Simulation summary

r²SCAN on HSE06 geometries predicts that the (O_i–S_O) defect complex in α-quartz silica (P3221, trigonal) (charge +1, spin 1/2, about C1 symmetry, nucleus: S with 1 O at 1.57 Å and 1 Si at 2.17 Å, part of the defect and with the most spin) (remark: the isotropic part lacks core polarization) has an isotropic hyperfine parameter a for ³³S of 51.8 MHz and a ³³S anisotropic hf interaction constant b (A_parallel = a_iso + 2b) of 73.8 MHz.